Computed values

According to r2SCAN + SOC, electron transport in barium platinum titanium oxide Ba₄PtTi₂O₁₀ (space group No. 64) has a thermoelectric power at 300 K and a carrier density of 1e+18 cm⁻³ of -652 μV K⁻¹, a thermoelectric power at 300 K and a carrier density of 1e+19 cm⁻³ of -454 μV K⁻¹, a thermoelectric power at 300 K and a carrier density of 1e+20 cm⁻³ of -258 μV K⁻¹ and a thermoelectric power at 300 K and a carrier density of 1e+21 cm⁻³ of -87 μV K⁻¹. At the r2SCAN + SOC level, electrons in GeS (space group P4/nmm) (remark: The undoped crystal's own electrons and holes change the coefficient by 10 μV/K or more up to 10¹⁹ per cm³ at 900 K, and the second set's often at heavier doping and lower temperature too. Those values hang on the gap, and on giving electrons and holes the same relaxation time. r2SCAN usually makes a gap too narrow. HSE06 gives these bands a gap of 1.13 eV) shows a thermoelectric power at 300 K and a carrier density of 1e+18 cm⁻³ of -501 μV K⁻¹, a thermoelectric power at 300 K and a carrier density of 1e+19 cm⁻³ of -312 μV K⁻¹, a thermoelectric power at 300 K and a carrier density of 1e+20 cm⁻³ of -184 μV K⁻¹ and a thermoelectric power at 300 K and a carrier density of 1e+21 cm⁻³ of -83 μV K⁻¹. According to r2SCAN + SOC, p-type transport in TiNiSi-type TiPtGe (remark: The undoped crystal's own electrons and holes change the coefficient by 10 μV/K or more up to 10²⁰ per cm³ at 300 K, up to 10²¹ at 600 K and up to 10²¹ at 900 K, and the second set's often at heavier doping and lower temperature too. Those values hang on the overlap, and on giving electrons and holes the same relaxation time. HSE06 gives these bands no gap) has a thermoelectric power at 300 K and a carrier density of 1e+18 cm⁻³ of 25 μV K⁻¹, a thermoelectric power at 300 K and a carrier density of 1e+19 cm⁻³ of 28 μV K⁻¹, a thermoelectric power at 300 K and a carrier density of 1e+20 cm⁻³ of 54 μV K⁻¹ and a thermoelectric power at 300 K and a carrier density of 1e+21 cm⁻³ of 67 μV K⁻¹. According to r2SCAN + SOC, p-type transport in In₄SeS₃ (space group No. 31) (remark: The undoped crystal's own electrons and holes change the coefficient by 10 μV/K or more up to 10¹⁸ per cm³ at 900 K, and the second set's often at heavier doping and lower temperature too. Those values hang on the gap, and on giving electrons and holes the same relaxation time. r2SCAN usually makes a gap too narrow. HSE06 gives these bands a gap of 1.48 eV) has a thermoelectric power at 300 K and a carrier density of 1e+18 cm⁻³ of 612 μV K⁻¹, a thermoelectric power at 300 K and a carrier density of 1e+19 cm⁻³ of 415 μV K⁻¹, a thermoelectric power at 300 K and a carrier density of 1e+20 cm⁻³ of 226 μV K⁻¹ and a thermoelectric power at 300 K and a carrier density of 1e+21 cm⁻³ of 82 μV K⁻¹. According to HSE06 + SOC, p-type transport in 1T-HfS₂ (space group No. 164) has a thermoelectric power at 300 K and a carrier density of 1e+18 cm⁻³ of 576 μV K⁻¹, a thermoelectric power at 300 K and a carrier density of 1e+19 cm⁻³ of 378 μV K⁻¹, a thermoelectric power at 300 K and a carrier density of 1e+20 cm⁻³ of 182 μV K⁻¹ and a thermoelectric power at 300 K and a carrier density of 1e+21 cm⁻³ of 47 μV K⁻¹. According to r2SCAN + SOC, p-type transport in calcium tin hydride Ca₃SnH₂ (space group No. 63) (remark: The undoped crystal's own electrons and holes change the coefficient by 10 μV/K or more up to 10¹⁹ per cm³ at 600 K and up to 10²⁰ at 900 K, and the second set's often at heavier doping and lower temperature too. Those values, of which some even have their sign reversed, hang on the gap, and on giving electrons and holes the same relaxation time. r2SCAN usually makes a gap too narrow. HSE06 gives these bands a gap of 0.51 eV) has a thermoelectric power at 300 K and a carrier density of 1e+18 cm⁻³ of 458 μV K⁻¹, a thermoelectric power at 300 K and a carrier density of 1e+19 cm⁻³ of 265 μV K⁻¹, a thermoelectric power at 300 K and a carrier density of 1e+20 cm⁻³ of 106 μV K⁻¹ and a thermoelectric power at 300 K and a carrier density of 1e+21 cm⁻³ of 70 μV K⁻¹. According to r2SCAN + SOC, electron transport in aluminum vanadium oxide AlVO₄ (space group No. 82) has a thermoelectric power at 300 K and a carrier density of 1e+18 cm⁻³ of -776 μV K⁻¹, a thermoelectric power at 300 K and a carrier density of 1e+19 cm⁻³ of -578 μV K⁻¹, a thermoelectric power at 300 K and a carrier density of 1e+20 cm⁻³ of -380 μV K⁻¹ and a thermoelectric power at 300 K and a carrier density of 1e+21 cm⁻³ of -188 μV K⁻¹. At the HSE06 + SOC level, p-type transport in GaBF₄ (space group No. 62) (remark: The holes are so heavy that they may hop rather than move in bands, which the calculation assumes) shows a thermoelectric power at 300 K and a carrier density of 1e+18 cm⁻³ of 782 μV K⁻¹, a thermoelectric power at 300 K and a carrier density of 1e+19 cm⁻³ of 584 μV K⁻¹, a thermoelectric power at 300 K and a carrier density of 1e+20 cm⁻³ of 386 μV K⁻¹ and a thermoelectric power at 300 K and a carrier density of 1e+21 cm⁻³ of 188 μV K⁻¹. According to r2SCAN + SOC, p-type transport in silver fluoride AgF (space group No. 194) (remark: The undoped crystal's own electrons and holes change the coefficient by 10 μV/K or more up to 10¹⁹ per cm³ at 300 K, up to 10²⁰ at 600 K and up to 10²¹ at 900 K, and the second set's often at heavier doping and lower temperature too. Those values, of which some even have their sign reversed, hang on the gap, and on giving electrons and holes the same relaxation time. r2SCAN usually makes a gap too narrow. HSE06 gives these bands a gap of 1.43 eV) has a thermoelectric power at 300 K and a carrier density of 1e+18 cm⁻³ of -133 μV K⁻¹, a thermoelectric power at 300 K and a carrier density of 1e+19 cm⁻³ of 241 μV K⁻¹, a thermoelectric power at 300 K and a carrier density of 1e+20 cm⁻³ of 360 μV K⁻¹ and a thermoelectric power at 300 K and a carrier density of 1e+21 cm⁻³ of 182 μV K⁻¹. At the HSE06 level, electron transport in dysprosium copper tungsten oxide DyCuW₂O₈ (space group No. 2) shows a thermoelectric power at 300 K and a carrier density of 1e+18 cm⁻³ of -611 μV K⁻¹, a thermoelectric power at 300 K and a carrier density of 1e+19 cm⁻³ of -413 μV K⁻¹, a thermoelectric power at 300 K and a carrier density of 1e+20 cm⁻³ of -219 μV K⁻¹ and a thermoelectric power at 300 K and a carrier density of 1e+21 cm⁻³ of -67 μV K⁻¹. At the HSE06 + SOC level, electron transport in calcium phosphide CaP₇ (space group No. 14) shows a thermoelectric power at 300 K and a carrier density of 1e+18 cm⁻³ of -495 μV K⁻¹, a thermoelectric power at 300 K and a carrier density of 1e+19 cm⁻³ of -300 μV K⁻¹, a thermoelectric power at 300 K and a carrier density of 1e+20 cm⁻³ of -127 μV K⁻¹ and a thermoelectric power at 300 K and a carrier density of 1e+21 cm⁻³ of -40 μV K⁻¹. At the r2SCAN + SOC level, holes in Cd2GeSiP4 (space group I-4) shows a thermoelectric power at 300 K and a carrier density of 1e+18 cm⁻³ of 429 μV K⁻¹, a thermoelectric power at 300 K and a carrier density of 1e+19 cm⁻³ of 254 μV K⁻¹, a thermoelectric power at 300 K and a carrier density of 1e+20 cm⁻³ of 144 μV K⁻¹ and a thermoelectric power at 300 K and a carrier density of 1e+21 cm⁻³ of 68 μV K⁻¹. According to r2SCAN+U + SOC, p-type transport in titanium niobium oxide TiNb₃O₆ (space group No. 148) (remark: The undoped crystal's own electrons and holes change the coefficient by 10 μV/K or more up to 10¹⁸ per cm³ at 600 K and up to 10²⁰ at 900 K, and the second set's often at heavier doping and lower temperature too. Those values hang on the gap, and on giving electrons and holes the same relaxation time. HSE06 gives these bands a gap of 1.36 eV) has a thermoelectric power at 300 K and a carrier density of 1e+18 cm⁻³ of 669 μV K⁻¹, a thermoelectric power at 300 K and a carrier density of 1e+19 cm⁻³ of 471 μV K⁻¹, a thermoelectric power at 300 K and a carrier density of 1e+20 cm⁻³ of 274 μV K⁻¹ and a thermoelectric power at 300 K and a carrier density of 1e+21 cm⁻³ of 98 μV K⁻¹. According to HSE06 + SOC, p-type transport in Zn₃(BO₃)₂ (space group No. 2) has a thermoelectric power at 300 K and a carrier density of 1e+18 cm⁻³ of 693 μV K⁻¹, a thermoelectric power at 300 K and a carrier density of 1e+19 cm⁻³ of 495 μV K⁻¹, a thermoelectric power at 300 K and a carrier density of 1e+20 cm⁻³ of 297 μV K⁻¹ and a thermoelectric power at 300 K and a carrier density of 1e+21 cm⁻³ of 101 μV K⁻¹. At the HSE06 + SOC level, electron transport in calcium hafnium oxide Ca₂Hf₃O₈ (space group No. 12) shows a thermoelectric power at 300 K and a carrier density of 1e+18 cm⁻³ of -504 μV K⁻¹, a thermoelectric power at 300 K and a carrier density of 1e+19 cm⁻³ of -308 μV K⁻¹, a thermoelectric power at 300 K and a carrier density of 1e+20 cm⁻³ of -133 μV K⁻¹ and a thermoelectric power at 300 K and a carrier density of 1e+21 cm⁻³ of -52 μV K⁻¹. At the r2SCAN + SOC level, p-type transport in BaTiGe₂O₇ (space group No. 5) shows a thermoelectric power at 300 K and a carrier density of 1e+18 cm⁻³ of 653 μV K⁻¹, a thermoelectric power at 300 K and a carrier density of 1e+19 cm⁻³ of 456 μV K⁻¹, a thermoelectric power at 300 K and a carrier density of 1e+20 cm⁻³ of 265 μV K⁻¹ and a thermoelectric power at 300 K and a carrier density of 1e+21 cm⁻³ of 118 μV K⁻¹.